Simulation summary

Calculations on Co3Si2 (P-6m2) with PET-OMat-S (machine-learned potential) yield a cell volume per atom of 11.9 Å³ per atom.
With DFT (r2SCAN), we obtain for Li₂MgAg (P4/mmm) (superlattice with 1/1 periodicity) a cell volume per atom of 17.7 Å³ per atom.
Calculations on TcNi (P4/mmm) (superlattice with 3/3 periodicity) with DFT-PBE yield a cell volume per atom of 12.7 Å³ per atom.
Calculations on Cd2MgZnS2Se2 (P3m1) (1 + 1 superlattice) with MACE-MPA-0 (machine-learned potential) yield a cell volume per atom of 25.9 Å³ per atom.
With PET-OMAD-S (machine-learned potential), we obtain for Pd₂BiSn (P6̄m2) a cell volume per atom of 20.9 Å³ per atom.
Calculations on Zr2S3Te (C2) with DFT (r2SCAN) yield a cell volume per atom of 34.0 Å³ per atom.
With CHGNet 0.3.0 (machine-learned potential), we obtain for InGaAl₂P₄ (Pm) (superlattice with 1/1 periodicity) a cell volume per atom of 21.8 Å³ per atom.
Calculations on HfTiSe₂S₂ (P3m1) with PBE+D3(BJ) yield a cell volume per atom of 21.2 Å³ per atom.
With MACE-MPA-0 (machine-learned potential), we obtain for Yb₂RbTlS₂Se₂ (R3m) (superlattice with 1/1 periodicity) a cell volume per atom of 27.9 Å³ per atom.
Calculations on Cs2SnBr3Cl3 (R3m) (1 + 1 superlattice) with DFT-PBEsol yield a cell volume per atom of 33.2 Å³ per atom.
Calculations on Ti₄Si₃Ge (Pmmm) with PET-MAD-S 1.6 (machine-learned potential) yield a cell volume per atom of 14.9 Å³ per atom.
Calculations on HfZrV₄ (F4̄3m) (superlattice with 1/1 periodicity) with DFT-PBEsol yield a cell volume per atom of 15.8 Å³ per atom.